1. A-type lanthana, Al_{La} center, net magnetization 0 μB (q = 0), 1 μB (q = -1): DD-r2SCAN (remark: depends on the cell's size; such values missed their lab check) relaxation energy (charge 0, from the geometry of charge -1) 1.09 eV, Huang Rhys factor (charge 0, from the geometry of charge -1) 33, effective phonon energy (charge 0, along the 0/-1 configuration coordinate) 28 meV, effective phonon energy (charge -1, along the 0/-1 configuration coordinate) 27 meV